According to BEEF-vdW on rev-vdW-DF2 geometries, an ordered monolayer of the carboxylic acid C7H5F9O2 (R-COOH → RCOO* + H*, R = 1H,1H,2H,2H-perfluorohexyl, H* on a surface anion) on clean rutile TiO2(110) slab (remark: not checked against measurements; sensitive to the slab's thickness; a small difference, which magnifies errors; at one density or more, protons moved, so the layer isn't quite the equation's product) has a reaction energy per added molecule (on going from 2.61 to 3.49 per nm², negative if favourable) of -1.1 eV.

At the optB88-vdW on rev-vdW-DF2 geometries level, an ordered monolayer of the phosphonic acid C11H25O4P (R-PO(OH)2 → RPO3H* + ½ H2, R = 11-hydroxyundecyl) on unfunctionalized RuAl(110) (remark: not checked against measurements; r2SCAN+rVV10's magnetism here may be an artefact; a small difference, which magnifies errors) shows a reaction energy per added molecule (on going from 3.19 to 3.99 per nm², negative if favourable) of -3.1 eV.